DFT results

r²SCAN+rVV10 run on CsPO2S (space group P-1, triclinic) finished: energy above the ground-state hull = 15 meV/atom, cohesion energy = 4.55 eV/atom, theoretical density = 3.35 g/cm^3
r2SCAN run on FeRh5Ga6 (space group Immm) finished: shortest Fe–Ga bond length = 2.53 Å, shortest Rh–Ga bond length = 2.57 Å